First-principles data

formula	space group	case	expt.	method	remark	result
tetragonal dysprosium magnesium manganese silicide (Dy3MgMn4Si4)	P4mm, No. 99	-	-	r2SCAN meta-GGA	-	lowest optical vibration at Γ 56 cm⁻¹; highest vibration at Γ, without the longitudinal shift 326 cm⁻¹
spinel CdFe2O4	Fd-3m	-	-	PBE0	-	volume 11.8 Å³ per atom
hexagonal close-packed V	-	(11-20) facet	V (bcc, Im-3m): mean surface energy 2.5 J/m²	r2SCAN meta-GGA	perhaps lowered by a distortion	surface energy 1.72 J/m²
cubic vanadium chromium silicide (V6CrSi)	Pm-3, No. 200	-	-	r2SCAN meta-GGA	-	shear modulus 103 GPa; Young's modulus 261 GPa
KCu4MgV3O13	P21/m	-	-	PBEsol+U, on the structure from r2SCAN+U, of the electrons alone, at long wavelengths	-	birefringence 0.172; refractive index 2.193
monoclinic MgNiAs2O7	P2_1/c, No. 14	-	-	Boltzmann equation in r2SCAN+U	-	share of the lattice thermal conductivity that is tunnelling between modes at 300 K by the Boltzmann equation in r2SCAN+U 18.10 %; mean width of the phonons, as a share of their frequency, at 300 K by the Boltzmann equation in r2SCAN+U 2.37 %
MgCd4Se5	I-4	-	-	r2SCAN+rVV10	-	Debye mean of the sound speeds 1.89 km/s; highest sound speed in any direction 4.00 km/s; lowest sound speed in any direction 1.26 km/s; acoustic impedance of a polycrystal 19.5 MRayl; least lattice thermal conductivity at 300 K by Cahill's model 0.42 W/(m K)
monoclinic potassium hafnium telluride (KHf3Te6)	C2/m, No. 12	-	-	r2SCAN meta-GGA	-	plasma frequency along a 3.00 eV; plasma frequency along b 2.99 eV; plasma frequency along c 0.82 eV
cubic intermetallic Mg16InAl12	I-43m, No. 217	-	-	r2SCAN meta-GGA	-	magnetic moment 0.00 μB per atom
tetragonal intermetallic Fe3Ni12Rh	P4/mmm, No. 123	-	-	Meep, on r2SCAN	-	contrast of the mask's dense lines 94.7 %; mask's difference in best focus between two pitches 9.5 nm
monoclinic nickel vanadium oxide (NiVO4)	C2/m, No. 12	-	-	r2SCAN meta-GGA	-	bulk modulus 145 GPa
tetragonal intermetallic Fe5CoGa2	P-4m2, No. 115	-	-	r2SCAN meta-GGA	-	density 8.29 g/cm³; energy above competing phases 55 meV/atom; cohesive energy 4.32 eV/atom; states at Fermi level 0.66 per eV per atom
orthorhombic Sc4C2As	Cmcm, No. 63	-	-	DFT (PBEsol)	-	density 4.23 g/cm³; energy above competing phases -11 meV/atom; states at Fermi level 0.39 per eV per atom
tetragonal tantalum nitride (Ta4N5)	I4/m, No. 87	-	-	DFT (PBEsol)	-	density 13.30 g/cm³; energy above competing phases 29 meV/atom; states at Fermi level 0.17 per eV per atom
rhombohedral scandium bismuth sulfide (Sc2BiS)	R-3m, No. 166	-	-	Ziman's formula (on r2SCAN's electron-phonon coupling, with PBEsol's spin-orbit correction)	-	rise of the phonon-limited resistivity with temperature at 300 K in r2SCAN, with any correction for spin-orbit coupling 0.367 % per K
HfSe5	Cmcm	-	-	r2SCAN+D4	-	volume 26.3 Å³ per atom
Nb8Fe	Fmmm	(131) surface, no spin	-	r2SCAN meta-GGA	-	work function 3.97 eV
monoclinic NaCuNiSnO4	P2/m, No. 10	-	-	Meep, on r2SCAN with the gap of HSE06	-	wire-grid extinction ratio at 248 nm 21.0 dB; wire-grid transmittance at 248 nm 52 %
tetragonal zinc manganese aluminum selenide (ZnMnAl4Se8)	P-4, No. 81	-	-	HSE06 hybrid DFT	-	calculated least direct gap 3.31 eV; calculated band gap with spin-orbit coupling 3.24 eV
CdBeSe2	I-42d	-	-	phonons at Γ and the response to a field (r2SCAN)	-	static permittivity, as AMSET was given it 9.5; polar phonon's effective energy 30 meV
orthorhombic Li2CdGeO4	Pmn2_1, No. 31	-	-	r2SCAN, of the electrons alone, at long wavelengths	-	birefringence 0.075; refractive index 1.815
trigonal K2Ga2Sb2O7	P-3m1, No. 164	-	-	r2SCAN meta-GGA	-	bulk modulus 49 GPa
grossular garnet Ca3Al2Si3O12	-	-	-	r2SCAN0	without LO-TO splitting	highest zone-center phonon 1040 cm⁻¹
orthorhombic intermetallic NbW	Cmmm, No. 65	-	-	r2SCAN, from the optical spectrum	-	plasma energy of the free electrons 8.05 eV